- AlGa2P2Sb (#44), Fe_Ga (next to 2 P and 2 Sb), biaxial ε∥ = -2.25% on (001) ≡ {001}_tet, doping level 1/10: SevenNet-l3i5+D3(BJ) (machine-learned potential) ΔE_sub 0.6 eV
- PbCa2O4 (#55): HSE06@PBE computed minimum direct band gap 2.806 eV
- Ga5InP6(0 1 0) surface (#8), film thickness 5.8 Å: GGA-PBEsol E_vac − E_CBM 5.1 eV
- Na4Rb3KTe4 (#215): r2SCAN meta-GGA electron effective mass m* 0.28 mₑ